Simulation summary

TiNi2In in Fm-3m, Hf substituting for Ti, 25% Hf
functional: WC
electronic density of states near the Fermi level (within about 0.4 eV): 0.762 states/eV per atom